Compound & Space group & Theory & Mean voltage with Li down to 0.05 V [V] & Capacity for Li down to 0.05 V [mAh/g] & Change of volume with Li down to 0.05 V [%] \\
\hline
copper nickel selenide (Cu4NiSe4) & I-42m & DFT-r2SCAN & 1.52 & 426 & 81 \\
copper titanium sulfide (CuTi5S10) & P-1 & DFT-r2SCAN & 1.13 & 860 & 88 \\
Sc3TiO6 & R-3 & DFT-r2SCAN & 0.71 & 288 & 19 \\